First-principles data

We ran transition-state theory on HSE06-D3(BJ)//r2SCAN+rVV10 on HfCl4 adsorbed on a full inhibitor layer of (dimethylamino)trimethylsilane (bound by SiMe3(NMe2) + H* → SiC3H9* + C2H7N; 3.1 per nm²), less one molecule per cell, on hydroxylated (-111) surface of monoclinic HfO2 with terminal and bridging OH coverages of 2.3 and 2.3 nm⁻², respectively (supercell area 1.31 nm², p_gas = 10 Pa) (remark: not checked against measurements; the reference layer relaxed to a lower form; with estimated vibrations) and found that its log10(equilibrium coverage) of the molecularly adsorbed species at 250 °C, as a fraction of sites and with reactions neglected is 0.0.
We ran transition-state theory on rev-vdW-DF2//r2SCAN+rVV10 on bis(hexafluoroacetylacetonato)copper adsorbed on a full inhibitor layer of (dimethylamino)trimethylsilane (bound by SiMe3(NMe2) + H* → SiC3H9* + C2H7N; 0.7 per nm²) on SiOCH, modeled as methylated amorphous SiO2 with 2.8 Si-CH3 and 1.4 OH per nm² (supercell area 1.45 nm², p_gas = 10 Pa) (remark: not checked against measurements; crowded by its periodic images; one patch of a glass that a learned potential made; the slab may have a lower form; with estimated vibrations) and found that its log10(equilibrium coverage) of the molecularly adsorbed species at 250 °C, as a fraction of sites and with reactions neglected is -8.1.
We ran transition-state theory on optB88-vdW//r2SCAN+rVV10 on tricarbonyl(trimethylenemethane)ruthenium adsorbed on a full inhibitor layer of butanethiol (bound by BuSH → C4H9S* + ½ H2; 6.1 per nm²), less one molecule per cell, on bare W(110) (1.48 nm² cell, gas at 10 Pa) (remark: not checked against measurements; the reference layer relaxed to a lower form; with estimated vibrations) and found that its log10(equilibrium coverage) of the molecularly adsorbed species at 250 °C, as a fraction of sites and with reactions neglected is -7.3.
We ran transition-state theory on optB88-vdW//r2SCAN+rVV10 on bis(ethylcyclopentadienyl)ruthenium adsorbed on a full inhibitor layer of pinacolborane (bound by HBpin → BC6H12O2* + ½ H2; 2.5 per nm²) on clean Ru(0001) surface (supercell area 1.57 nm², p_gas = 10 Pa) (remark: not checked against measurements; with estimated vibrations) and found that its log10(equilibrium coverage) of the molecularly adsorbed species at 250 °C, as a fraction of sites and with reactions neglected is -7.4.
When bis(ethylcyclopentadienyl)ruthenium adsorbed on a full inhibitor layer of (dimethylamino)trimethylsilane (bound by SiMe3(NMe2) + H* → SiC3H9* + C2H7N; 2.7 per nm²) on native oxide of molybdenum, modeled as amorphous MoO3 with 4.1 OH per nm² (supercell area 1.46 nm², p_gas = 10 Pa) is calculated with transition-state theory on rev-vdW-DF2//r2SCAN+rVV10 (remark: not checked against measurements; one patch of a glass that a learned potential made; with estimated vibrations), the log10(equilibrium coverage) of the molecularly adsorbed species at 250 °C, as a fraction of sites and with reactions neglected is -8.5.
When bis(ethylbenzene)molybdenum adsorbed on a-Si3N4 with 4.3 F/nm² and 4.3 NH/nm² (supercell area 1.16 nm², p_gas = 10 Pa) is calculated with transition-state theory on r2SCAN+rVV10 (remark: not checked against measurements; a structure isn't fully relaxed; crowded by its periodic images; one patch of a glass that a learned potential made; the slab has a lower form), the log10(equilibrium coverage) of the molecularly adsorbed species at 250 °C, as a fraction of sites and with reactions neglected is -5.8.
We ran transition-state theory on optB88-vdW//r2SCAN+rVV10 on MoCl5 adsorbed on a full inhibitor layer of 1,3-diisopropylimidazol-2-ylidene (bound by IiPr → C9H15N2* + ½ H2; 1.7 per nm²) on clean TiN(100) (supercell area 1.78 nm², p_gas = 10 Pa) (remark: not checked against measurements; its electronic state is in doubt; with estimated vibrations) and found that its log10(equilibrium coverage) of the molecularly adsorbed species at 400 °C, as a fraction of sites and with reactions neglected is 0.0.
When bis(N,N'-diisopropylacetamidinato)manganese adsorbed on clean Cu(111) surface (supercell area 1.48 nm², p_gas = 10 Pa) is calculated with transition-state theory on r2SCAN+rVV10 (remark: crowded by its periodic images; the adsorbed molecule has a nearly broken bond), the log10(equilibrium coverage) of the molecularly adsorbed species at 250 °C, as a fraction of sites and with reactions neglected is 0.0.